| compound | space group | theory | remark | lowest q = 0 optical phonon frequency ν_opt (minus sign if imaginary) [cm⁻¹] |
|---|---|---|---|---|
| La3Ni2N3P2 | I4/mmm | SevenNet-0 (machine-learned potential) | - | 72.43 |
| scandium zirconium tin carbide (ScZrSnC) | P6_3mc | DFT-PBEsol | - | 61.98 |
| SrIn8 intermetallic | I4/mmm | DFT-PBEsol | - | 21.16 |
| strontium platinum germanide (SrPt2Ge) | P6_3/mmc | DFT-PBEsol | - | 32.83 |
| RuPdGeSi | Pmn2_1 | SevenNet-l3i5 (machine-learned potential) | - | 78.95 |
| MgNbRuAl intermetallic | F-43m | DFT-PBEsol | - | 186.9 |
| AgAl6 intermetallic | I4/mmm | MACE-MPA-0 (machine-learned potential) | - | 47.84 |
| SrTaIr2Al | I-4m2 | DFT-PBEsol | - | 116.7 |
| Mn2FeCo | R3m | MACE-MPA-0 (machine-learned potential) | - | 63.98 |
| KNaZnSe2 | C2/c | PET-OMat-S (machine-learned potential) | - | 45.29 |
| strontium copper selenide (SrCu2Se2) | P-3m1 | DFT-PBEsol | - | 42.23 |
| scandium tungsten oxide (ScWO4) | Cmmm | PET-OMat-S (machine-learned potential) | doubtful: it relaxed to a cell whose proportions differ from the given one's by over 8% | 101.3 |
| Ca6Zn5Ga intermetallic | Cmmm | PET-OMat-S (machine-learned potential) | - | 54.08 |
| PdBiAs | P213 | DFT-PBEsol | - | 51.22 |
| barium strontium tantalum oxide (Ba2SrTaO6) | C2/m | SevenNet-0 (machine-learned potential) | - | 43.14 |
| Sc2Zn2O5 | P-3m1 | rigid-ion Morse (force field) | - | 61.86 |
| Nb6Mo5Al intermetallic | Immm | PET-MAD-S 1.6 (machine-learned potential) | - | 129.6 |
| K3WS4 | I-43m | MACE-MPA-0 (machine-learned potential) | - | 23.42 |
| magnesium mercury sulfide (MgHgS2) | Cm | DFT-r2SCAN | - | 58.26 |
| Ca3Mg4 intermetallic | I4/mmm | MEAM (force field) | doubtful: it relaxed to a cell whose proportions differ from the given one's by over 8% | 71.80 |
| Zn5SeTe4 | I-4m2 | DFT-PBEsol | - | 42.52 |
| Cu2SiSe4 | I-42m | PET-OMat-S (machine-learned potential) | - | 70.23 |
| iron bismuth oxide (FeBiO4) | I4_1md | DFT-PBEsol | - | 91.95 |
| La4CuZn intermetallic | P4/mmm | DFT-PBEsol | - | 35.80 |